Calculated properties

| Formula | Symmetry | System | Method | Remark | Result | measured |
|---|---|---|---|---|---|---|
| La4InSbSe2 | P2/m | - | HSE06 | - | density of states within about 0.2 eV of the Fermi level 0.270 states/eV per atom | - |
| ZrVS3Se | Pm | +0.75% uniaxial strain along [010] | MS-B86bl | - | magnetic moment 0.17 μB/atom | - |
| Ag12Sn3Au | Fmm2 | - | PET-MAD-S 1.6 (machine-learned potential) | without LO-TO splitting | highest zone-center phonon 151 cm-1 | - |
| Ga1 O3 Y1 | Imma | - | HSE03 | - | computed smallest direct gap 5.440 eV | - |
| K1 Rh1 S2 | R3m | - | HSE06 | - | formation energy -0.97 eV/atom | - |
| anti-La2O3-type trimagnesium dinitride | - | under biaxial strain of +3% in the (11-20) plane, other dimensions fixed | optB88-vdW | - | electron effective mass 0.14 m_e | - |
| MoFeIr2 | P4/mmm | - | MACE-MPA-0 (machine-learned potential) | - | volume 13.9 Å³/atom | - |
| Al1 Co1 Fe2 Sc2 | C2/m | - | PBEsol | - | volume 14.1 Å³/atom | - |
| Ir1 Ni3 Si5 Ta3 | R3m | - | MACE-MPA-0 (machine-learned potential) | - | bulk modulus 170 GPa | - |
| Ni1 Pt2 Si3 Ti3 | P3m1 | - | SCAN | - | electron effective mass 1.88 m_e | - |
| As4 Ga3 In5 P4 | Cm | +1.5% (010) biaxial strain | r²SCAN | - | volume 25.4 Å³/atom | - |
| Mo2 Re2 S5 Se2 Te1 | Pm | uniaxially strained by +0.5% along [100] | LDA | - | computed band gap 0.00 eV | - |
| Cd1 Ge1 Rb2 Se4 | I-4 | +1.5% shear, axes [100] and [001] | PBEsol | - | hole mass (harmonic mean over directions) 0.646 m_e; energy relative to the unstrained cell 0.192 meV/atom; shear stress 0.132 GPa | - |
| Cu5 Pt3 | Cmmm | - | OFR2 | - | density of states within about 0.2 eV of the Fermi level 0.580 states/eV per atom | - |
| Ba1 O9 Sr2 Ti3 | P-3m1 | uniaxially strained by +0.8% along [11-20] | HSE06 | - | computed smallest direct gap 3.474 eV | - |
| Fe2 Mg1 Mn1 N1 | P4/mmm | - | LDA | doubtful | formation energy -0.32 eV/atom | - |
| Pd2NiSi4 | C2/m | - | r²SCAN | - | formation energy -0.30 eV/atom | - |
| C11H24Cl6In2Te2 | P-1 | - | rVV10 | - | electron effective mass 1.23 m_e | - |
| Li2 O2 Sr1 | P-3m1 | - | PBEsol | - | volume 11.9 Å³/atom | - |
| Co1 Ti1 | Pnma | - | r²SCAN | - | lattice constant a 5.223 Å; lattice constant b 4.090 Å; lattice constant c 4.863 Å; density 6.829 g/cm³; mean distance to the nearest neighbour 2.372 Å | - |
| CoNiGeSi3 | R3m | - | PBEsol | - | lowest optical phonon at the zone centre (negative if imaginary) 101.3 cm⁻¹ | - |
| Ga2 Hf2 O7 | C2/m | - | GW (G₀W₀@HSE06) | - | computed smallest direct gap 4.991 eV | - |
| zinc-blende magnesium selenide | - | +1.5% (001) biaxial strain | PBEsol | - | computed band gap 2.43 eV | unstrained MgSe (zinc blende, F-43m): band gap 4.05 eV (300 K) |
| Cr1 Fe4 Rh1 | F-43m | +0.75% (001) biaxial strain | r²SCAN | doubtful | orbital moment of the most magnetic element -0.036 μB; energy relative to the unstrained cell 1.398 meV/atom; mean in-plane stress, positive in tension 2.226 GPa | - |
| Sr2CaSnO | P4/mmm | - | MACE-MPA-0+D3(BJ) (machine-learned potential) | - | bulk modulus 55 GPa | - |
| C2H6Zn | P21/c | at 4 GPa | DD-r²SCANH | - | computed band gap 6.47 eV | - |
| Ga3 Hf1 Zn3 | R-3m | -1% (0001) biaxial strain | PET-MAD-S 1.6 (machine-learned potential) | - | energy relative to the unstrained cell 2.318 meV/atom; mean in-plane stress, positive in tension -2.138 GPa | - |
| La3 N6 Ni2 | I4/mmm | - | PET-MAD-S 1.6 (machine-learned potential) | not the ground state | shear modulus (Hill average) 43.12 GPa; Young's modulus (Hill average) 117.6 GPa; elastic constant C11 238.5 GPa; elastic constant C12 156.3 GPa; elastic constant C13 80.96 GPa; elastic constant C33 201.1 GPa | - |
| B1 Pd1 Pt1 | P2/m | - | HSE06 | - | density of states within about 0.4 eV of the Fermi level 0.204 states/eV per atom | - |
| Cs2AlInC4O12 | P-1 | - | PBEsol | doubtful: two programs disagree under PBEsol | hole mass (harmonic mean over directions) 4.717 m_e | - |
| Al5 Cu2 Ni1 Ru2 | Cm | - | HSE06 | - | volume 14.3 Å³/atom | - |
| Co1 Fe3 Ni1 Pt5 | Pm | - | r²SCAN | - | magnetic moment 1.45 μB/atom | - |